Computed values

Task: estimate the HSE06 result for GeO2SiSr6 (space group Pmn2_1) (remark: doubtful: it includes the strain energy of another functional's geometry).
Answer: formation energy referenced to the Pnma phases of Sr3SiO and Sr3GeO 0.003 meV/atom